First-principles data

CeVO3 (Pnma), (001) surface
functional: r²SCAN
surface energy γ: 1.4 J/m^2

(101) TbNiGe surface (Pnma), without spin polarization
functional: r²SCAN
surface energy γ: 1.1 J/m^2